First-principles data

MACE-MPA-0 (machine-learned potential) predicts that tetragonal MgHgSn2P4 (magnesium mercury tin phosphide) (I-4, tetragonal) (uniaxial [001] strain of +0.8%) has an average volume per atom of 25.6 Å3/atom.